Relaxed structures from a DFT study of Pd on Hf's site at the I2 stacking fault on (0001) in Hf (P63/mmc)

They can include metastable forms and reference structures, such as a clean host or a free molecule. Learned potentials proposed many of the starting structures, and made any amorphous part.

A guest at one site (Hf119Pd), relaxed in r2SCAN:
120
Lattice="9.5955 -5.54 0 0 11.08 0 -1.5993 -0.9233 25.3368" pbc="T T T"
Hf 6.398 -3.693 2.478
Hf 1.596 -0.921 2.479
Hf 4.797 -0.921 2.488
Hf 7.996 -0.925 2.487
Hf 0.001 1.843 2.479
Hf 3.198 1.847 2.478
Hf 6.401 1.847 2.487
Hf 1.602 4.615 2.488
Hf 4.8 4.62 2.487
Hf 8.001 4.619 2.48
Hf 0.001 7.388 2.478
Hf 3.196 7.387 2.487
Hf 4.796 -2.771 4.997
Hf 8.005 -2.774 5.008
Hf 3.19 -0.006 5.009
Hf 6.397 -0.001 5.015
Hf 1.59 2.766 5.009
Hf 4.797 2.77 4.998
Hf 7.994 2.78 5.007
Hf -0.001 5.539 4.997
Hf 3.198 5.54 5.015
Hf 6.405 5.533 5.007
Hf 1.6 8.319 5.008
Hf -0.001 -0.001 5.062
Hf 6.375 -3.68 7.513
Hf 4.785 -0.922 7.549
Hf 8.002 -0.935 7.549
Hf 3.222 1.86 7.513
Hf 6.405 1.858 7.548
Hf 1.594 4.605 7.549
Hf 4.812 4.618 7.548
Hf 0 7.361 7.513
Hf 3.191 7.398 7.549
Hf 1.564 -0.903 7.55
Hf 0 1.806 7.55
Hf 8.032 4.637 7.551
Hf 4.795 -2.769 10.083
Hf 7.991 -2.77 10.061
Hf 3.197 0.002 10.062
Hf 6.396 0 10.075
Hf 1.601 2.768 10.062
Hf 4.798 2.77 10.083
Hf 7.998 2.768 10.06
Hf -0.001 5.537 10.083
Hf 3.198 5.539 10.075
Hf 6.396 5.543 10.06
Hf 1.597 8.306 10.061
Pd -0.002 -0.001 10.178
Hf 8 -4.618 12.619
Hf 6.431 -1.863 12.621
Hf 1.599 0.923 12.62
Hf 4.767 0.903 12.621
Hf 7.996 0.962 12.621
Hf 3.165 3.676 12.621
Hf 4.831 6.443 12.621
Hf 1.602 6.501 12.621
Hf 0.001 9.237 12.619
Hf 3.239 -1.869 12.654
Hf 0.001 3.739 12.654
Hf 6.358 3.671 12.653
Hf 1.594 -0.92 15.134
Hf 0 1.841 15.134
Hf 8 4.619 15.133
Hf 6.411 -3.701 15.155
Hf 4.804 -0.925 15.18
Hf 7.994 -0.918 15.18
Hf 3.183 1.838 15.156
Hf 6.392 1.841 15.179
Hf 1.6 4.623 15.18
Hf 4.791 4.615 15.179
Hf 0 7.402 15.155
Hf 3.202 7.382 15.18
Hf 8.001 -4.618 17.709
Hf 3.194 -1.843 17.711
Hf 6.396 -1.847 17.709
Hf 1.597 0.922 17.709
Hf 4.799 0.925 17.709
Hf 7.998 0.923 17.708
Hf 0.001 3.688 17.711
Hf 3.201 3.694 17.709
Hf 6.404 3.697 17.712
Hf 1.599 6.463 17.709
Hf 4.799 6.465 17.708
Hf 0.001 9.238 17.709
Hf 6.397 -3.694 20.229
Hf 1.598 -0.923 20.227
Hf 4.797 -0.924 20.232
Hf 7.995 -0.925 20.23
Hf 0 1.846 20.227
Hf 3.196 1.845 20.227
Hf 6.396 1.847 20.231
Hf 1.598 4.617 20.232
Hf 4.797 4.616 20.231
Hf 7.996 4.617 20.227
Hf -0.001 7.387 20.229
Hf 3.197 7.387 20.23
Hf 7.996 -4.616 22.764
Hf 3.199 -1.846 22.765
Hf 6.398 -1.846 22.764
Hf 1.601 0.924 22.762
Hf 4.798 0.924 22.764
Hf 7.997 0.923 22.762
Hf 0.001 3.694 22.765
Hf 3.199 3.694 22.764
Hf 6.399 3.694 22.764
Hf 1.6 6.464 22.764
Hf 4.798 6.464 22.762
Hf 0.001 9.233 22.764
Hf 6.396 -3.694 25.288
Hf 1.599 -0.923 25.288
Hf 4.798 -0.924 25.291
Hf 7.995 -0.925 25.286
Hf 0 1.846 25.288
Hf 3.198 1.846 25.287
Hf 6.396 1.847 25.288
Hf 1.599 4.617 25.291
Hf 4.798 4.616 25.288
Hf 7.996 4.616 25.292
Hf -0.001 7.386 25.288
Hf 3.197 7.386 25.286

A guest at one site (Hf119Pd), relaxed in r2SCAN:
120
Lattice="9.5955 -5.54 0 0 11.08 0 -1.5993 -0.9233 25.3368" pbc="T T T"
Hf 6.399 -3.692 2.495
Hf 1.614 -0.916 2.492
Hf 4.786 -0.916 2.492
Hf 7.998 -0.923 2.481
Hf 0.013 1.855 2.492
Hf 6.387 1.856 2.492
Hf 1.6 4.603 2.492
Hf 4.801 4.603 2.492
Hf 7.998 4.618 2.481
Hf 0.002 7.388 2.495
Hf 3.2 7.388 2.481
Hf 3.199 1.847 2.562
Hf 4.8 -2.755 5.005
Hf 8.007 -2.781 5.005
Hf -0.027 -0.016 4.983
Hf 6.423 -0.015 4.983
Hf 7.983 2.759 5.005
Hf 0.014 5.535 5.005
Hf 6.381 5.534 5.005
Hf 3.198 5.57 4.983
Hf 1.596 8.325 5.005
Hf 3.197 0.036 5.057
Hf 1.63 2.751 5.057
Hf 4.766 2.752 5.058
Hf 6.397 -3.693 7.535
Hf 1.545 -0.888 7.522
Hf 4.853 -0.889 7.522
Hf 8.041 -0.948 7.536
Hf 0.004 1.782 7.522
Hf 6.393 1.782 7.522
Hf 1.657 4.647 7.522
Hf 4.74 4.646 7.522
Hf 7.953 4.592 7.535
Hf 0.001 7.387 7.535
Hf 3.199 7.438 7.536
Pd 3.199 1.847 7.638
Hf 3.198 0.002 10.003
Hf 1.6 2.768 10.003
Hf 4.796 2.769 10.004
Hf 8.015 -2.795 10.068
Hf 4.808 -2.742 10.068
Hf -0.043 -0.025 10.076
Hf 6.439 -0.026 10.077
Hf 7.974 2.745 10.067
Hf 0.03 5.535 10.068
Hf 6.365 5.533 10.067
Hf 3.197 5.589 10.077
Hf 1.587 8.338 10.068
Hf 7.989 -4.616 12.642
Hf 6.4 -1.853 12.644
Hf 3.198 -1.823 12.596
Hf 1.608 0.928 12.577
Hf 4.79 0.928 12.578
Hf 8.004 0.925 12.644
Hf 0.02 3.681 12.596
Hf 3.198 3.684 12.578
Hf 6.376 3.681 12.597
Hf 1.595 6.469 12.644
Hf 4.802 6.469 12.644
Hf -0.003 9.226 12.642
Hf 3.198 1.846 15.148
Hf 6.396 -3.694 15.188
Hf 1.6 -0.919 15.165
Hf 4.795 -0.919 15.165
Hf 8.006 -0.93 15.177
Hf 0.004 1.845 15.165
Hf 6.391 1.845 15.166
Hf 1.602 4.612 15.165
Hf 4.793 4.612 15.166
Hf 7.985 4.61 15.176
Hf -0.001 7.386 15.188
Hf 3.198 7.398 15.177
Hf 8 -4.616 17.713
Hf 3.199 -1.845 17.708
Hf 6.397 -1.843 17.713
Hf 1.602 0.925 17.704
Hf 4.797 0.925 17.705
Hf 7.994 0.923 17.715
Hf 0.001 3.693 17.708
Hf 3.2 3.691 17.705
Hf 6.397 3.693 17.707
Hf 1.602 6.462 17.713
Hf 4.797 6.461 17.715
Hf 0.002 9.236 17.713
Hf 6.396 -3.694 20.238
Hf 1.599 -0.922 20.234
Hf 4.797 -0.922 20.233
Hf 7.997 -0.924 20.238
Hf 0.001 1.846 20.234
Hf 3.198 1.846 20.233
Hf 6.395 1.845 20.235
Hf 1.6 4.616 20.233
Hf 4.795 4.616 20.235
Hf 7.995 4.616 20.235
Hf -0.001 7.387 20.238
Hf 3.198 7.388 20.238
Hf 7.999 -4.615 22.77
Hf 3.198 -1.845 22.77
Hf 6.397 -1.846 22.768
Hf 1.601 0.924 22.774
Hf 4.797 0.926 22.77
Hf 7.997 0.924 22.773
Hf 0.001 3.692 22.77
Hf 3.2 3.691 22.77
Hf 6.4 3.695 22.767
Hf 1.6 6.463 22.768
Hf 4.799 6.464 22.773
Hf 0.003 9.235 22.77
Hf 3.199 -3.691 25.295
Hf 6.399 -3.696 25.295
Hf 1.599 -0.917 25.297
Hf 4.797 -0.923 25.291
Hf 0.006 1.843 25.297
Hf 3.192 1.843 25.299
Hf 6.395 1.845 25.294
Hf -1.597 4.616 25.295
Hf 1.599 4.616 25.291
Hf 4.795 4.615 25.294
Hf 7.996 4.617 25.291
Hf -0.001 7.389 25.295

A guest at one site (Hf119Pd), relaxed in r2SCAN:
120
Lattice="9.5955 -5.54 0 0 11.08 0 -1.5993 -0.9233 25.3368" pbc="T T T"
Hf 6.398 -3.693 2.475
Hf 1.557 -0.88 2.475
Hf 4.842 -0.88 2.475
Hf 8.03 -0.942 2.474
Hf 0.017 1.789 2.475
Pd 3.199 1.847 2.478
Hf 6.381 1.788 2.475
Hf 1.659 4.633 2.475
Hf 4.739 4.632 2.475
Hf 7.963 4.598 2.474
Hf 0.001 7.387 2.475
Hf 3.2 7.425 2.474
Hf 3.198 0.032 4.946
Hf 1.627 2.754 4.946
Hf 4.769 2.754 4.945
Hf 8.011 -2.785 4.983
Hf 4.801 -2.749 4.984
Hf -0.025 -0.015 5.004
Hf 6.421 -0.015 5.005
Hf 7.979 2.755 4.983
Hf 0.02 5.533 4.984
Hf 6.375 5.533 4.983
Hf 3.197 5.568 5.005
Hf 1.594 8.33 4.983
Hf 3.199 1.847 7.435
Hf 6.398 -3.693 7.51
Hf 1.611 -0.917 7.514
Hf 4.786 -0.917 7.516
Hf 7.996 -0.922 7.522
Hf 0.012 1.854 7.514
Hf 6.387 1.854 7.515
Hf 1.599 4.604 7.516
Hf 4.799 4.604 7.515
Hf 7.997 4.617 7.521
Hf 0.001 7.387 7.51
Hf 3.199 7.386 7.522
Hf 4.799 -2.771 10.062
Hf 7.994 -2.77 10.062
Hf -0.004 -0.002 10.067
Hf 3.198 0.001 10.063
Hf 6.401 -0.003 10.067
Hf 1.6 2.769 10.063
Hf 4.797 2.769 10.062
Hf 7.997 2.769 10.062
Hf 0 5.542 10.062
Hf 3.198 5.545 10.067
Hf 6.396 5.541 10.062
Hf 1.598 8.308 10.062
Hf 7.997 -4.617 12.634
Hf 3.198 -1.844 12.632
Hf 6.397 -1.846 12.633
Hf 1.6 0.924 12.631
Hf 4.798 0.924 12.631
Hf 7.996 0.924 12.635
Hf 0.003 3.691 12.632
Hf 3.199 3.694 12.631
Hf 6.395 3.692 12.631
Hf 1.599 6.463 12.633
Hf 4.798 6.463 12.635
Hf 0.001 9.234 12.634
Hf 6.396 -3.695 15.184
Hf 1.599 -0.925 15.182
Hf 4.796 -0.924 15.181
Hf 7.996 -0.924 15.184
Hf -0.002 1.847 15.182
Hf 3.199 1.847 15.18
Hf 6.396 1.845 15.183
Hf 1.598 4.615 15.181
Hf 4.796 4.616 15.183
Hf 7.996 4.616 15.182
Hf -0.002 7.387 15.184
Hf 3.198 7.386 15.184
Hf 7.998 -4.616 17.725
Hf 3.199 -1.846 17.724
Hf 6.398 -1.846 17.721
Hf 1.601 0.924 17.728
Hf 4.799 0.925 17.724
Hf 7.997 0.924 17.727
Hf 0 3.693 17.724
Hf 3.2 3.693 17.724
Hf 6.399 3.694 17.721
Hf 1.6 6.463 17.721
Hf 4.799 6.464 17.727
Hf 0.001 9.234 17.725
Hf 6.397 -3.693 20.247
Hf 1.599 -0.917 20.247
Hf 4.799 -0.925 20.242
Hf 7.995 -0.925 20.248
Hf 0.006 1.843 20.247
Hf 3.192 1.843 20.247
Hf 6.395 1.847 20.247
Hf 1.598 4.618 20.242
Hf 4.797 4.615 20.247
Hf 7.993 4.615 20.243
Hf 0 7.387 20.247
Hf 3.197 7.387 20.248
Hf 8.009 -4.609 22.777
Hf 3.187 -1.84 22.777
Hf 6.399 -1.846 22.774
Hf 4.787 0.932 22.777
Hf 7.998 0.924 22.784
Hf 0 3.68 22.777
Hf 3.201 3.68 22.777
Hf 6.398 3.694 22.774
Hf 1.6 6.465 22.774
Hf 4.799 6.464 22.784
Hf 0.013 9.24 22.777
Hf 1.6 0.924 22.853
Hf 3.204 -3.67 25.295
Hf 6.414 -3.711 25.295
Hf 1.598 -0.892 25.331
Hf 4.819 -0.936 25.272
Hf 0.027 1.83 25.331
Hf 3.17 1.83 25.331
Hf 6.379 1.829 25.296
Hf -1.576 4.61 25.295
Hf 1.599 4.642 25.272
Hf 4.773 4.61 25.296
Hf 7.973 4.603 25.273
Hf -0.007 7.41 25.295

A guest at one site (Hf119Pd), relaxed in r2SCAN:
120
Lattice="9.5955 -5.54 0 0 11.08 0 -1.5993 -0.9233 25.3368" pbc="T T T"
Hf 1.573 -0.907 2.429
Hf 0.001 1.816 2.429
Hf 8.025 4.633 2.428
Hf 6.375 -3.679 2.486
Hf 4.782 -0.907 2.464
Hf 7.992 -0.945 2.464
Hf 3.223 1.861 2.485
Hf 6.421 1.854 2.464
Hf 1.606 4.594 2.464
Hf 4.816 4.634 2.464
Hf 0.001 7.361 2.486
Hf 3.177 7.394 2.464
Hf 0 0 4.904
Hf 4.796 -2.77 4.985
Hf 8.007 -2.776 4.981
Hf 3.187 -0.007 4.98
Hf 6.396 -0.001 4.975
Hf 1.587 2.764 4.98
Hf 4.797 2.77 4.985
Hf 7.994 2.782 4.98
Hf -0.001 5.539 4.985
Hf 3.197 5.539 4.975
Hf 6.406 5.532 4.98
Hf 1.599 8.322 4.981
Hf 6.396 -3.691 7.523
Hf 1.595 -0.92 7.518
Hf 4.798 -0.923 7.518
Hf 7.998 -0.923 7.519
Hf 0.001 1.842 7.518
Hf 3.202 1.849 7.523
Hf 6.398 1.848 7.519
Hf 1.599 4.617 7.518
Hf 4.799 4.616 7.519
Hf 8.002 4.62 7.518
Hf 0.001 7.384 7.523
Hf 3.2 7.388 7.519
Hf 4.799 -2.77 10.071
Hf 7.996 -2.771 10.067
Hf -0.001 -0.001 10.059
Hf 3.198 0 10.067
Hf 6.396 -0.001 10.065
Hf 1.599 2.769 10.067
Hf 4.795 2.768 10.07
Hf 7.996 2.77 10.066
Hf 0 5.541 10.071
Hf 3.197 5.54 10.065
Hf 6.397 5.54 10.066
Hf 1.599 8.31 10.067
Hf 7.996 -4.617 12.638
Hf 3.2 -1.847 12.64
Hf 6.397 -1.846 12.639
Hf 1.599 0.923 12.636
Hf 4.798 0.923 12.639
Hf 7.996 0.923 12.637
Hf 0 3.695 12.64
Hf 3.198 3.694 12.639
Hf 6.397 3.693 12.639
Hf 1.6 6.463 12.639
Hf 4.798 6.463 12.637
Hf -0.001 9.234 12.638
Hf 6.397 -3.696 15.188
Hf 1.596 -0.924 15.189
Hf 4.797 -0.924 15.192
Hf 7.995 -0.922 15.186
Hf -0.002 1.845 15.189
Hf 3.197 1.846 15.186
Hf 6.396 1.846 15.188
Hf 1.598 4.616 15.192
Hf 4.797 4.616 15.188
Hf 7.995 4.616 15.193
Hf -0.002 7.388 15.188
Hf 3.199 7.385 15.186
Hf 7.997 -4.624 17.73
Hf 3.198 -1.847 17.729
Hf 6.398 -1.848 17.728
Hf 1.602 0.925 17.724
Hf 4.799 0.925 17.729
Hf 7.997 0.922 17.723
Hf 0 3.693 17.729
Hf 3.2 3.693 17.729
Hf 6.404 3.697 17.73
Hf 1.599 6.465 17.728
Hf 4.797 6.464 17.723
Hf -0.006 9.237 17.73
Hf 6.408 -3.7 20.248
Hf 1.587 -0.93 20.248
Hf 7.995 -0.924 20.245
Hf -0.012 1.84 20.248
Hf 3.198 1.846 20.246
Hf 6.396 1.86 20.248
Hf 4.809 4.609 20.248
Hf -0.001 7.4 20.248
Hf 3.198 7.386 20.245
Hf 4.797 -0.924 20.256
Hf 1.599 4.617 20.256
Hf 7.996 4.616 20.326
Hf 7.996 -4.649 22.812
Hf 6.392 -1.87 22.775
Hf 3.182 -1.83 22.776
Hf 1.622 0.937 22.753
Hf 4.822 0.931 22.776
Hf 7.997 0.897 22.752
Hf 0.006 3.671 22.776
Hf 3.217 3.71 22.776
Hf 6.427 3.71 22.812
Hf 1.577 6.471 22.775
Hf 4.776 6.477 22.752
Hf -0.028 9.25 22.812
Hf 6.355 -3.737 25.284
Hf 7.995 -0.961 25.284
Hf 1.581 -0.866 25.284
Hf 4.797 -0.924 25.284
Hf 0.04 1.802 25.284
Hf 6.456 1.833 25.284
Hf 3.23 1.865 25.284
Hf 1.598 4.616 25.284
Pd 7.998 4.617 25.294
Hf 4.816 4.675 25.284
Hf -0.059 7.372 25.284
Hf 3.166 7.405 25.284
